CsCl-type baria | PBEsol | hole mass (harmonic mean over directions) 0.800 m_e
trigonal GaLaN$_2$ (P3$_1$21, No. 152), under uniaxial strain of -3.6% in the [0001] direction | r2SCAN (remark: doubtful) | hole mass (harmonic mean over directions) 1.434 m_e
elpasolite BiNaCs$_2$Br$_6$ | WC | hole mass (harmonic mean over directions) 1.847 m_e
trigonal Zn$_3$Cd$_2$MgS$_6$ (P3m1, No. 156), -1% isotropic strain within the (11$\bar{2}$0) plane | r2SCAN | hole mass (harmonic mean over directions) 0.635 m_e | energy relative to the unstrained cell 1.783 meV/atom | mean in-plane stress, positive in tension -1.148 GPa